First-principles data

When Bi at the Al position in α-alumina [R-3c, No. 167] (defect charge of +2) is calculated with r²SCAN, the mean Bader charge on 3 O atoms at 2.0 Å from the defect centre is -1.41 e, the mean Bader charge on 3 O atoms at 2.1 Å from the defect centre is -1.48 e, the Al Bader charge (one atom, 2.9 Å from the defect center) is 2.50 e, the mean Bader charge on 3 Al atoms at 3.0 Å from the defect centre is 2.51 e, the mean Bader charge on 3 O atoms at 3.2 Å from the defect centre is -1.67 e and the mean Bader charge on 2 Al atoms at 3.3 Å from the defect centre is 2.51 e. We ran LAK on r2SCAN geometries on an In atom (bonded to 6 O; 3.52 Å from the defect) at an O vacancy holding two H (charge +2; as one H on metal and a hydroxyl; the missing O was bonded to 1 In and 2 Ga; nearest metals Ga at 1.6 Å, In at 2.1 Å, Ga at 2.7 Å, Ga at 3.0 Å and In at 3.2 Å) in indium gallium oxide (amorphous, 1 In per 1 Ga) (remark: such values missed their lab check, which had only other elements; a learned potential made the glass) and found that its ¹¹⁵In nuclear quadrupole coupling constant (C_Q) is -252 MHz. We ran RPBE ΔSCF on r2SCAN+rVV10 geometries on an O atom (bonded to H and C, and to Si of the surface) of intact adsorbed iPrOH on bare CoSi2(111), ending in a Si-Co-Si trilayer (coverage 0.91 per nm²) (remark: its lab check passed, but had no case like this) and found that its BE(O 1s) relative to the Fermi edge with single-line experimental calibration is 533.98 eV. We ran rev-vdW-DF2 on the reaction Ti(CH3CH(CH3)O)2(NH)* + H* → Ti(CH3CH(CH3)O)(NH)* + CH3CH(CH3)OH* on N/Ti-terminated TiN(100) (remark: this method puts whole depositions too far uphill) and found that its ΔrE for separately adsorbed species is 1.38 eV.